Calculated properties

diffusion of B toward the bulk at the Al/Sc-terminated Al3Sc(111) surface, 1.1 B atoms/nm², from its most stable site on the surface to that up to 2.15 Å deep / BEEF-vdW + harmonic transition-state theory on rescaled rev-vdW-DF2 geometries and vibrations (remark: not checked against measurements) / log10 of the rate constant in s⁻¹ (200 °C) 5.7 / log10 of the rate constant in s⁻¹ (300 °C) 7.0 / log10 of the rate constant in s⁻¹ (400 °C) 8.0
a-In–Ga–Zn–O with cation ratio In:Ga:Zn = 4:2:3, O atom (bonded to 4 In at 2.10 to 2.32 Å), defect-free, quenched sample 1 / r2SCAN with semicore states (remark: such values missed their lab check; a learned potential made the glass; the sign means little, as η is near 1) / quadrupole coupling C_Q of ¹⁷O -1.95 MHz